Calculated properties

rhombohedral SnZnSeTe (space group R3m) by PET-OMAD-S (machine-learned potential) → formation enthalpy -0.31 eV/atom
orthorhombic ordered Ge0.5Si0.5O2 (space group Cmmm), +0.5% [100] uniaxial strain by DFT (PBE) (remark: without LO-TO splitting) → highest Γ-point phonon frequency 842 cm^-1
cubic Li2O (space group Pn-3m) by r2SCAN meta-GGA → lowest zone-center optical phonon frequency (negative if imaginary) -94.29 cm^-1
Ge2COS (space group Cc) by MACE-MPA-0 (machine-learned potential) → cell volume per atom 17.8 Å³ per atom
orthorhombic Pb2TiSnO6 (space group Pmm2), lattice fixed to that of Ba2TiSnO6 by GW (G0W0 from PBE) → calculated direct gap Eg,dir 3.228 eV
rhombohedral LiMoSe2 (space group R-3m) by PET-OMAD-S (machine-learned potential) → Hill shear modulus 32.97 GPa, polycrystalline Young's modulus (Hill) 84.52 GPa, elastic modulus C11 109.0 GPa, elastic modulus C12 19.13 GPa, elastic modulus C13 55.40 GPa, elastic modulus C33 117.2 GPa
ordered W0.5Mo0.5Se2, 2D sheet by HSE06@PBE → calculated direct gap Eg,dir 2.022 eV
orthorhombic Nb3Al5 (space group Pmmm), -0.75% biaxial strain parallel to (001) by DFT (PBEsol) → N(E) within ~0.2 eV of EF 0.505 states/eV per atom, ⟨σ∥⟩ (tension positive) -1.818 GPa
Si2C3 (space group I-4m2) by MEAM (force field) → cell volume per atom 9.1 Å³ per atom
monoclinic ordered PtTe0.5Se1.5 (space group P2/m), +1% biaxial strain parallel to (001) by r2SCAN+D3(BJ) → cell volume per atom 21.8 Å³ per atom
monoclinic CaCoSi2O6 (space group C2/c), +2% uniaxial deformation along [010], cell otherwise fixed by PBEsol+U → magnetic moment 0.30 Bohr magnetons per atom
trigonal HfZrMoN3 (space group P3m1), +2.4% biaxial strain parallel to (0001) by DFT (PBE) → N(E) within ~0.4 eV of EF 0.453 states/eV per atom, strain-induced change in total energy 19.18 meV/atom, ⟨σ∥⟩ (tension positive) 11.19 GPa
lonsdaleite (C) (space group P63/mmc), at 6 GPa by GFN1-xTB (tight binding) → harmonic mean of the directional hole effective masses 0.546 m0 [observed: C (diamond, Fd-3m) at ambient pressure: hole mass 0.75 m_e (Hall effective mass)]
tetragonal AuSn3 (space group I4/mmm) by r2SCAN meta-GGA → calculated band gap 0.00 eV
ZnIn2SnO6 (space group R-3) by DFT (PBE) → cell volume per atom 12.9 Å³ per atom
cubic Lu2ZnS4 (space group Fd-3m), lattice fixed to that of Lu2CdS4 by PET-OMat-S+D3(BJ) (machine-learned potential) → Hill shear modulus 30.77 GPa, polycrystalline Young's modulus (Hill) 76.83 GPa, elastic modulus C11 84.62 GPa, elastic modulus C12 34.00 GPa, elastic modulus C44 35.06 GPa, ν (Hill average) 0.248
monoclinic Ga2Al2N3P (space group Pm) by PET-OMAD-S (machine-learned potential) → formation enthalpy -0.71 eV/atom
trigonal NbAlC2 (space group P3m1) by PET-OMat-S (machine-learned potential) (remark: doubtful) → formation enthalpy 0.02 eV/atom
monoclinic Ti3MoSi3Ge (space group Pm), -3% uniaxial deformation along [100], cell otherwise fixed by r2SCAN+rVV10 → N(E) within ~0.2 eV of EF 0.509 states/eV per atom
GePbCSn (space group P3m1) by rev-vdW-DF2 → formation enthalpy 0.74 eV/atom
Ruddlesden-Popper Sr2SnO4 (space group I4/mmm), +2.4% biaxial strain in the (100) plane by DFT (PBEsol) → cell volume per atom 15.3 Å³ per atom
trigonal AuScSe2 (space group P3m1), -1.2% biaxial strain parallel to (11-20) by DFT (PBEsol) → lowest zone-center optical phonon frequency (negative if imaginary) 65.79 cm^-1
orthorhombic IrPtSi2 (space group Pmn21) by MACE-MPA-0 (machine-learned potential) → formation enthalpy -0.72 eV/atom
alpha-SnO (space group P4/nmm), (001) biaxial strain, ε∥ = +1.5%, ε⊥ = 0 by r2SCAN+rVV10 → lowest zone-center optical phonon frequency (negative if imaginary) 111.6 cm^-1